Computed values

We ran DFT-LDA on PbSe2Sn in P4/mmm (-0.8% isotropic strain within the (001) plane) (remark: without LO-TO splitting) and found that its highest phonon wavenumber at q = 0 (without LO–TO splitting) is 107 cm⁻¹. We ran r²SCAN+SOC on AgAlGa4Se8 in P-42m and found that its reciprocal of the direction-averaged inverse hole effective mass is 0.895 mₑ. When CF2N2Sr2 in P-3m1 is calculated with AFQMC, the cohesive energy E_c is 5.505 eV atom⁻¹. When Co2CuNb in Immm is calculated with r2SCAN meta-GGA, the V/N is 12 Å^3/atom. When BaO6RhSi in P312 is calculated with r2SCAN meta-GGA (remark: doubtful), the DOS near E_F (about ±0.2 eV) is 0.211 states/eV per atom and the degree of spin polarisation around E_F is 56.36 %. We ran r²SCAN+rVV10 on Al4NiPdRu4 in Amm2 and found that its formation energy from the elements is -0.4 eV atom⁻¹. When CuO4Sn3 in Amm2 is calculated with DFT-LDA (remark: without LO-TO splitting), the highest phonon wavenumber at q = 0 (without LO–TO splitting) is 549 cm⁻¹. When HfTa2VC2 in Pm is calculated with PET-OMAD-S (machine-learned potential) (remark: doubtful: the cell is unstable against strain in DFT), the bulk modulus K is 197 GPa. We ran DFT-LDA on As3Ga2In2Sb in P3m1 and found that its formation energy from the elements is -0.2 eV atom⁻¹. When AsB5N2P2 in R3m is calculated with AM05, the calculated minimum direct band gap is 0.494 eV. When tellurium dioxide (TeO2) in Pmc2_1 is calculated with HSE06+D3, the calculated energy band gap is 4.4 eV. In the lab, TeO2 (amorphous) shows an optical gap of 3.44 eV. When Pd5V in Cmmm is calculated with r2SCAN meta-GGA (remark: without LO-TO splitting), the highest phonon wavenumber at q = 0 (without LO–TO splitting) is 221 cm⁻¹.